Simulation summary

rev-vdW-DF2 gives the reaction Mo((CH3)3CN)2(N(CH3)2)2* → Mo((CH3)3CN)2(N(CH3)2)* + N(CH3)2* on Mo(110) precovered with 4.6 O per nm² (in-plane cell area 1.75 nm²) a breaking Mo-N bond distance at the TS of 2.83 Å, an abs(ν_imag) at the TS, rigid slab of 205 cm-1, a q_Bader(ads) at the TS of -1.48 e and a change in forward activation energy on including zero-point energy of -0.05 eV.

rev-vdW-DF2 predicts that the reaction Mo((CH3)3CNH)N* + H* → MoN* + (CH3)3CNH2* on Mo/N-terminated β-Mo2N(001) (remark: the saddle is only one stage's, and another may be higher; DFT didn't follow the whole path) has a breaking Mo-N bond distance at the TS of 2.21 Å, a N-H bond length in the transition state (forming bond) of 1.39 Å, an abs(ν_imag) at the TS, rigid slab of 1220 cm-1, a q_Bader(ads) at the TS of -0.49 e and a change in forward activation energy on including zero-point energy of 0.03 eV.